Formula & Space group & Theory & Remark & Spin polarisation near the Fermi level [%] \\
\hline
yttrium cobalt titanium oxide Y2CoTiO6 & P4/mmm, no. 123 & PBE & doubtful & 3.75 \\